Computed values

- C9H12O8Zn in P-1: r2SCAN+rVV10 elastic tensor component C24 -2.2 GPa, elastic tensor component C25 -0.4 GPa, elastic tensor component C26 -3.4 GPa, elastic tensor component C34 -6.1 GPa, elastic tensor component C35 -14.9 GPa, elastic tensor component C36 -1.7 GPa
- monoclinic CaLa2Cr2Ti2O12 in C2: r2SCAN+U elastic tensor component C44 92.5 GPa, elastic tensor component C55 106 GPa, elastic tensor component C66 92.6 GPa, elastic tensor component C15 -5.8 GPa, elastic tensor component C25 -1.6 GPa, elastic tensor component C35 4.6 GPa
- triclinic Gd3NCl6 in P-1: r2SCAN meta-GGA elastic tensor component C11 80.2 GPa, elastic tensor component C12 24.8 GPa, elastic tensor component C13 19.7 GPa, elastic tensor component C22 71.8 GPa, elastic tensor component C23 15.2 GPa, elastic tensor component C33 53.9 GPa
- orthorhombic LaY2Ge4 in Immm: r2SCAN meta-GGA elastic tensor component C44 49.4 GPa, elastic tensor component C55 7.8 GPa, elastic tensor component C66 76.4 GPa
- triclinic Y6IrI10 in P-1: r2SCAN+rVV10 elastic tensor component C11 45.5 GPa, elastic tensor component C12 9.8 GPa, elastic tensor component C13 10.0 GPa, elastic tensor component C22 46.5 GPa, elastic tensor component C23 12.3 GPa, elastic tensor component C33 42.0 GPa
- tetragonal LaPt2GeSi in P4/nmm: r2SCAN meta-GGA elastic tensor component C11 218 GPa, elastic tensor component C12 84.8 GPa, elastic tensor component C13 125 GPa, elastic tensor component C33 202 GPa, elastic tensor component C44 63.5 GPa, elastic tensor component C66 25.4 GPa
- trigonal CaAu2Zn2Ga in P-3m1: r2SCAN meta-GGA elastic tensor component C11 140 GPa, elastic tensor component C12 90.2 GPa, elastic tensor component C13 47.5 GPa, elastic tensor component C33 66.3 GPa, elastic tensor component C44 12.3 GPa, elastic tensor component C14 2.1 GPa
- tetragonal TiTa3Nb4 in P4/mmm: r2SCAN meta-GGA elastic tensor component C11 219 GPa, elastic tensor component C12 145 GPa, elastic tensor component C13 140 GPa, elastic tensor component C33 233 GPa, elastic tensor component C44 33.0 GPa, elastic tensor component C66 47.2 GPa
- orthorhombic CaZn3Si in Imma: r2SCAN meta-GGA elastic tensor component C11 133 GPa, elastic tensor component C12 25.7 GPa, elastic tensor component C13 37.9 GPa, elastic tensor component C22 136 GPa, elastic tensor component C23 47.5 GPa, elastic tensor component C33 128 GPa
- triclinic CaLa2CrO6 in P-1: r2SCAN+U elastic tensor component C45 -4.2 GPa, elastic tensor component C46 -6.5 GPa, elastic tensor component C56 17.4 GPa
- monoclinic BaPt3P2 in C2/m: r2SCAN meta-GGA elastic tensor component C46 -27.3 GPa
- Cs4Fe2S5 in P-1: r2SCAN+rVV10 elastic tensor component C11 24.7 GPa, elastic tensor component C12 18.8 GPa, elastic tensor component C13 12.8 GPa, elastic tensor component C22 39.9 GPa, elastic tensor component C23 17.3 GPa, elastic tensor component C33 37.5 GPa
- AgZr2(PO4)3 in R-3c: r2SCAN meta-GGA elastic tensor component C11 194 GPa, elastic tensor component C12 97.3 GPa, elastic tensor component C13 86.1 GPa, elastic tensor component C33 150 GPa, elastic tensor component C44 47.3 GPa, elastic tensor component C14 -11.4 GPa
- trigonal CuZnF6 in P-31c: r2SCAN meta-GGA elastic tensor component C11 82.5 GPa, elastic tensor component C12 27.7 GPa, elastic tensor component C13 39.1 GPa, elastic tensor component C33 127 GPa, elastic tensor component C44 45.9 GPa, elastic tensor component C15 -1.9 GPa
- monoclinic ZnInGeAs3 in Cm: r2SCAN+rVV10 elastic tensor component C44 42.9 GPa, elastic tensor component C55 38.5 GPa, elastic tensor component C66 27.7 GPa, elastic tensor component C15 -3.5 GPa, elastic tensor component C25 -9.7 GPa, elastic tensor component C35 13.7 GPa
- rhombohedral Mg4Ag2Au in R-3m: r2SCAN meta-GGA elastic tensor component C11 110 GPa, elastic tensor component C12 48.4 GPa, elastic tensor component C13 32.4 GPa, elastic tensor component C33 103 GPa, elastic tensor component C44 30.1 GPa, elastic tensor component C14 -4.1 GPa
- monoclinic BaPdF5 in C2/c: r2SCAN meta-GGA (remark: elastically unstable) elastic tensor component C46 -10.5 GPa
- β-K2Te2: r2SCAN+rVV10 elastic tensor component C11 26.8 GPa, elastic tensor component C12 16.8 GPa, elastic tensor component C13 7.7 GPa, elastic tensor component C33 20.8 GPa, elastic tensor component C44 9.8 GPa
- InI2 in Pnna: r2SCAN+rVV10 elastic tensor component C11 26.6 GPa, elastic tensor component C12 8.8 GPa, elastic tensor component C13 9.6 GPa, elastic tensor component C22 21.6 GPa, elastic tensor component C23 9.2 GPa, elastic tensor component C33 22.1 GPa
- triclinic C10H13NO2S in P-1: r2SCAN+rVV10 elastic tensor component C24 -0.9 GPa, elastic tensor component C25 4.1 GPa, elastic tensor component C26 0.1 GPa, elastic tensor component C34 -1.1 GPa, elastic tensor component C35 -3.3 GPa, elastic tensor component C36 -1.6 GPa
- monoclinic CaMoF5 in C2/c: r2SCAN+U elastic tensor component C46 -8.1 GPa
- orthorhombic SrAg in Pnma: r2SCAN meta-GGA elastic tensor component C11 43.3 GPa, elastic tensor component C12 25.4 GPa, elastic tensor component C13 19.3 GPa, elastic tensor component C22 51.0 GPa, elastic tensor component C23 23.9 GPa, elastic tensor component C33 44.7 GPa
- orthorhombic BaCu(CO3)F2 in Pbcm: r2SCAN meta-GGA elastic tensor component C44 35.1 GPa, elastic tensor component C55 29.0 GPa, elastic tensor component C66 48.3 GPa
- tetragonal Sr2CaGe2 in P4/mbm: r2SCAN meta-GGA elastic tensor component C11 69.7 GPa, elastic tensor component C12 20.0 GPa, elastic tensor component C13 27.5 GPa, elastic tensor component C33 51.6 GPa, elastic tensor component C44 30.2 GPa, elastic tensor component C66 39.4 GPa